Simulation summary

amorphous SiO2 with 4.1 OH/nm², pentakis(dimethylamido)tantalum adsorbed on a full inhibitor layer of bis(dimethylamino)dimethylsilane (bound by SiMe2(NMe2)2 + H* → SiC4H12N* + C2H7N; 2.1 per nm²), less one molecule per cell,, 10 Pa gas pressure, 1.45 nm² cell | transition-state theory on ωB97M-V//r2SCAN+rVV10 (remark: not checked against measurements; one patch of a glass that a learned potential made; the reference layer relaxed to a lower form; the slab has a lower form; with estimated vibrations) | common logarithm of the fraction of sites occupied by the intact molecule at equilibrium at 250 °C, disregarding reactions: -7.4
amorphous In-Ga-Zn-O (In:Ga:Zn = 4:1:1), nearest metal to an H on metal at interstitial H (charge -1) | HSE06 ΔSCF on r2SCAN geometries (remark: not checked against measurements; a learned potential made the glass; some sites include a lasting rearrangement of the glass; most sites probably have a lower form) | Zn 2p ΔBE spread (1σ over the 5 selected sites that are Zn): 0.11 eV
reaction Ti(CH3CH(CH3)O)2* → Ti(CH3CH(CH3)O)(CH3C(CH3)O)* + H* on Al-terminated γ-TiAl(110) | harmonic transition-state theory on optB88-vdW//rev-vdW-DF2 (remark: the same calculation in rev-vdW-DF2 missed its lab check on barriers; the barrier may be too low, as DFT didn't follow the whole path) | log10 kf(200 °C) in s⁻¹: 3.8 | log10 kf(300 °C) in s⁻¹: 5.3 | log10 kf(400 °C) in s⁻¹: 6.3 | log10 of the site-normalized backward rate constant in s⁻¹ at unit coverages, 300 °C: 7.5
aqueous acid attack by H3O⁺ on cluster-modeled GeO2 (GeCl(OH)2-OGeH3) with hydrolytic Ge-O bond rupture, 3 added explicit waters, c(etchant) = 1 mol/L, along the associative path | LC-ωPBE-D3(BJ)/SMD//B3LYP-D4 (remark: this method missed its lab check) | Gibbs free energy barrier at 25 °C (largest rise from the reactants or any preceding minimum): 58.0 kJ mol⁻¹ | log10 of the Eyring rate constant per bond (s⁻¹) at 25 °C and 1 M etchant: 2.6